DFT results

Au3Ga2Al, (001)-oriented film, film thickness ca. 10 Å, Miller indices {001} in the underlying tetragonal lattice, Cu substitution at the outermost Au positions by HSE06 => computed band gap 0.00 eV
Sc12In3Sn [P4/mmm], In-site Ga (site 1 of 2), 1 in every 6 substituted by HSE06 (remark: doubtful: the average over energy may be far from the value at the Fermi level itself, and can even change the other way) => near-Fermi-level density of states (DOS, window half-width ≈ 0.4 eV) 1.251 states/eV per atom
In6GaAs7 [R3m] by PET-OMat-S (machine-learned potential) => E_f -0.24 eV per atom
dicobalt carbide(110) surface [Pnnm], film thickness 9.1 Å by PBEsol => near-Fermi-level density of states (DOS, window half-width ≈ 0.2 eV) 1.133 states/eV per atom, spin polarization near the Fermi level -42.34 %, largest local spin magnetic moment μ_spin 1.027 Bohr magnetons